Calculated properties

V–Fe pair (neutral atoms, isolated), lowest-energy electronic state found | scalar-relativistic r²SCAN | splitting between the two lowest-energy electron configurations found (R = 1.4 Å) 0.73 eV | splitting between the two lowest-energy electron configurations found (R = 1.6 Å) 0.67 eV
Zr–Rh pair (neutral atoms, isolated), lowest-energy electronic state found | scalar-relativistic r²SCAN | splitting between the two lowest-energy electron configurations found (R = 0.3 Å) 0.58 eV | splitting between the two lowest-energy electron configurations found (R = 0.35 Å) 0.17 eV | splitting between the two lowest-energy electron configurations found (R = 0.4 Å) 0.26 eV | splitting between the two lowest-energy electron configurations found (R = 0.45 Å) 0.25 eV | splitting between the two lowest-energy electron configurations found (R = 0.5 Å) 0.24 eV | splitting between the two lowest-energy electron configurations found (R = 0.6 Å) 0.74 eV
an isolated pair of neutral Al and Ru atoms, lowest electronic state found | scalar-relativistic r²SCAN | splitting between the two lowest-energy electron configurations found (R = 1.5 Å) 0.98 eV | splitting between the two lowest-energy electron configurations found (R = 1.6 Å) 0.85 eV | splitting between the two lowest-energy electron configurations found (R = 1.8 Å) 0.33 eV | splitting between the two lowest-energy electron configurations found (R = 2 Å) 0.05 eV
an isolated pair of neutral Ne and V atoms, lowest electronic state found | scalar-relativistic r²SCAN | splitting between the two lowest-energy electron configurations found (R = 0.125 Å) 0.66 eV | splitting between the two lowest-energy electron configurations found (R = 0.15 Å) 0.35 eV | splitting between the two lowest-energy electron configurations found (R = 0.2 Å) 0.33 eV | splitting between the two lowest-energy electron configurations found (R = 0.25 Å) 0.15 eV | splitting between the two lowest-energy electron configurations found (R = 0.3 Å) 0.62 eV | splitting between the two lowest-energy electron configurations found (R = 0.35 Å) 0.99 eV